We ran r2SCAN+rVV10 on the reaction O-GaEt2* → O-GaHEt* + CH2=CH2 (β-hydride elimination; following O-H* + GaEt3 → O-GaEt2* + C2H6; the grafted Ga is bonded to one O and one OH of the surface) on OH-terminated α-cristobalite SiO$_2$(101), 4.9 single SiOH/nm² (surface cell area 1.63 nm²) and found that its formed Ga-H bond length in the final state (FS) is 1.55 Å.